compound, space group, observed, theory, remark, result
Hf2ZrSe3Te3, P31m, -, r2SCAN+D3(BJ), -, density 7.009 g/cm³; mean distance to the nearest neighbour 2.740 Å; lattice constant a 6.704 Å; lattice constant c 6.501 Å; mean distance from Zr to its 6 nearest neighbours 2.797 Å; mean distance from Hf to its 6 nearest neighbours 2.774 Å
Pb2Ta2CGe3, No. 25, -, r²SCAN, -, density 8.437 g/cm³; mean distance to the nearest neighbour 2.460 Å; lattice constant a 3.134 Å; lattice constant b 4.587 Å; lattice constant c 13.78 Å; mean distance from the Ta site to its 4 nearest neighbours 2.432 Å
ordered CsBr0.75I0.25, No. 65, -, r²SCAN, -, density 3.623 g/cm³; mean distance to the nearest neighbour 3.677 Å; lattice constant a 10.52 Å; lattice constant b 14.88 Å; lattice constant c 5.259 Å; mean distance from the Cs site to its 6 nearest neighbours 3.720 Å
Zn2BaO3, No. 71, -, HSE06, -, density 6.574 g/cm³; mean distance to the nearest neighbour 2.136 Å; lattice constant a 3.517 Å; lattice constant b 4.323 Å; lattice constant c 10.50 Å; mean distance from the Zn site to its 5 nearest neighbours 2.082 Å
W2Ta3N5, No. 187, -, PBEsol, -, density 15.65 g/cm³; mean distance to the nearest neighbour 2.198 Å; lattice constant a 2.899 Å; lattice constant c 14.29 Å; mean distance from the W site to its 6 nearest neighbours 2.189 Å
GaScAg2SSe3, No. 1, -, r²SCAN, -, density 4.915 g/cm³; mean distance to the nearest neighbour 2.418 Å; lattice constant a 5.929 Å; lattice constant b 5.934 Å; lattice constant c 7.115 Å; mean distance from the Sc site to its 4 nearest neighbours 2.545 Å
LiAgB2Se4, I-4, -, HSE06, -, density 5.106 g/cm³; mean distance to the nearest neighbour 2.207 Å; lattice constant a 5.711 Å; lattice constant c 9.018 Å; mean distance from the Se site to its 2 nearest neighbours 2.076 Å
InAl3NPAs2, No. 38, -, r²SCAN, -, density 4.108 g/cm³; mean distance to the nearest neighbour 2.231 Å; lattice constant a 3.842 Å; lattice constant b 7.657 Å; lattice constant c 10.73 Å; mean distance from Al to its nearest neighbour 2.064 Å
Ga3AuSc2, No. 156, -, r²SCAN, -, density 7.508 g/cm³; mean distance to the nearest neighbour 2.661 Å; lattice constant a 4.324 Å; lattice constant c 6.775 Å; mean distance from the Au site to its 10 nearest neighbours 2.839 Å
Sn3Ir3Ru3In2Mg, No. 44, -, r²SCAN, -, density 12.70 g/cm³; mean distance to the nearest neighbour 2.740 Å; lattice constant a 4.507 Å; lattice constant b 13.54 Å; lattice constant c 6.386 Å; mean distance from Mg to its 8 nearest neighbours 2.772 Å
B2Al3P2As3, No. 160, -, r²SCAN, -, density 3.544 g/cm³; mean distance to the nearest neighbour 2.197 Å; lattice constant a 3.700 Å; lattice constant c 46.17 Å; mean distance from the B site to its 4 nearest neighbours 2.175 Å
Mn2EuSb2, No. 156, -, PBEsol, doubtful, density 6.862 g/cm³; lattice constant c 7.353 Å; mean distance from the Eu site to its 6 nearest neighbours 3.176 Å
PtIrNb6, No. 200, -, r²SCAN, -, density 11.43 g/cm³; mean distance to the nearest neighbour 2.643 Å; lattice constant a 5.159 Å; mean distance from Pt to its 12 nearest neighbours 2.888 Å; mean distance from Ir to its 12 nearest neighbours 2.880 Å
CuAgCdGeTe4, I-4, -, r²SCAN, -, density 5.924 g/cm³; mean distance to the nearest neighbour 2.636 Å; lattice constant a 6.310 Å; lattice constant c 12.20 Å; mean distance from Cu to its 4 nearest neighbours 2.563 Å; mean distance from Ag to its 4 nearest neighbours 2.765 Å
InPbSnI7, No. 8, -, r²SCAN, -, density 5.471 g/cm³; mean distance to the nearest neighbour 3.045 Å; lattice constant a 14.80 Å; lattice constant b 4.369 Å; lattice constant c 13.04 Å; β of the conventional cell 106.9 °
MgCd7Te8, P3m1, -, r²SCAN, -, density 5.417 g/cm³; mean distance to the nearest neighbour 2.827 Å; lattice constant a 9.249 Å; lattice constant c 7.580 Å; mean distance from the Te site to its 4 nearest neighbours 2.836 Å
Hf2PbSrS2O4, No. 8, -, PBEsol, -, density 7.671 g/cm³; mean distance to the nearest neighbour 2.269 Å; lattice constant a 8.195 Å; lattice constant b 8.106 Å; lattice constant c 6.389 Å; β of the conventional cell 127.3 °
TiSn3S5Se3, R3m, -, HSE06, -, density 4.609 g/cm³; mean distance to the nearest neighbour 2.532 Å; lattice constant a 7.477 Å; lattice constant c 17.89 Å; mean distance from the Ti site to its 6 nearest neighbours 2.525 Å
YHfPtPd, F-43m, -, r²SCAN, -, density 12.07 g/cm³; mean distance to the nearest neighbour 2.940 Å; lattice constant a 6.791 Å; mean distance from the Hf site to its 8 nearest neighbours 2.940 Å
NiCaBaSbO6, No. 216, -, r²SCAN, -, density 6.188 g/cm³; mean distance to the nearest neighbour 2.117 Å; lattice constant a 7.869 Å; mean distance from Ba to its 12 nearest neighbours 2.782 Å; mean distance from Ca to its 12 nearest neighbours 2.782 Å
ordered Li3As0.5P0.5, No. 187, -, HSE06, -, density 2.031 g/cm³; mean distance to the nearest neighbour 2.483 Å; lattice constant a 4.271 Å; lattice constant c 7.632 Å; mean distance from the P site to its 11 nearest neighbours 2.637 Å
ordered Hf1.5Ti1.5In, No. 21, -, r²SCAN, -, density 9.463 g/cm³; mean distance to the nearest neighbour 2.949 Å; lattice constant a 5.922 Å; lattice constant b 9.097 Å; lattice constant c 5.920 Å; mean distance from Ti to its 12 nearest neighbours 3.046 Å
SnNiPd, No. 129, -, r²SCAN, -, density 9.884 g/cm³; mean distance to the nearest neighbour 2.580 Å; lattice constant a 3.821 Å; lattice constant c 6.532 Å; mean distance from the Sn site to its 9 nearest neighbours 2.648 Å
AlHf4SiC2, No. 187, -, r²SCAN, -, density 10.30 g/cm³; mean distance to the nearest neighbour 2.425 Å; lattice constant a 3.267 Å; lattice constant c 13.84 Å; mean distance from the Hf site to its 3 nearest neighbours 2.268 Å
TaPdNi2Ge2, P4mm, -, r²SCAN, -, density 10.90 g/cm³; mean distance to the nearest neighbour 2.446 Å; lattice constant a 3.652 Å; lattice constant c 6.284 Å; mean distance from the Ta site to its 9 nearest neighbours 2.714 Å
Pd3SeS5, No. 156, -, r2SCAN+D3(BJ), -, density 5.809 g/cm³; mean distance to the nearest neighbour 2.411 Å; lattice constant a 3.588 Å; lattice constant c 14.32 Å; mean distance from the Pd site to its 6 nearest neighbours 2.415 Å
Mn5As, Cmmm, -, PBEsol, doubtful, density 8.663 g/cm³; mean distance to the nearest neighbour 2.435 Å; lattice constant a 3.623 Å; lattice constant b 10.24 Å; lattice constant c 3.614 Å; mean distance from the Mn site to its 12 nearest neighbours 2.505 Å
NbScCaBaO6, No. 216, -, r²SCAN, -, density 5.087 g/cm³; mean distance to the nearest neighbour 2.171 Å; lattice constant a 8.128 Å; mean distance from Ba to its 12 nearest neighbours 2.874 Å; mean distance from Ca to its 12 nearest neighbours 2.874 Å
Cu6TiIr, No. 123, -, r²SCAN, -, density 10.28 g/cm³; mean distance to the nearest neighbour 2.585 Å; lattice constant a 3.755 Å; lattice constant c 7.117 Å; mean distance from the Ti site to its 12 nearest neighbours 2.612 Å
Mo4ZnInC2, P-6m2, -, r²SCAN, -, density 8.792 g/cm³; mean distance to the nearest neighbour 2.299 Å; lattice constant a 3.073 Å; lattice constant c 13.58 Å; mean distance from the In site to its 12 nearest neighbours 3.019 Å
CaAs2O6, No. 162, "a = 4.82, c = 5.07 Å", r²SCAN, -, density 4.568 g/cm³; mean distance to the nearest neighbour 1.898 Å; lattice constant a 4.848 Å; lattice constant c 5.108 Å; mean distance from the Ca site to its 6 nearest neighbours 2.379 Å
InMg2, No. 189, "a = 8.27, c = 3.42 Å (Fe2P type)", r²SCAN, -, density 3.966 g/cm³; mean distance to the nearest neighbour 2.973 Å; lattice constant a 8.170 Å; lattice constant c 3.551 Å; mean distance from the In site to its 9 nearest neighbours 3.034 Å